antifluorite Li$_{2}$Te, -1.5% biaxial strain in the (001) plane, other dimensions held by hybrid DFT (HSE06) (remark: without LO-TO splitting) -> highest zone-center phonon 317 cm⁻¹
Ge2 Sn1 Ta1 (Pmc2$_{1}$) by hybrid DFT (HSE06) (remark: without LO-TO splitting) -> highest zone-center phonon 253 cm⁻¹
Ca1 Mg1 O8 S2 (P$\bar{3}$m1) by MACE-MPA-0 (machine-learned potential) (remark: without LO-TO splitting) -> highest zone-center phonon 1145 cm⁻¹
As1 In5 N2 P2 (R3m) by DFT (PBEsol) (remark: without LO-TO splitting) -> highest zone-center phonon 522 cm⁻¹